{"formula": "Al3Pt2Ni2Si5", "sg": "Fmm2", "xc": "LDA", "remark": "doubtful: it includes the strain energy of another functional's geometry", "heat of formation [eV per atom]": -0.63}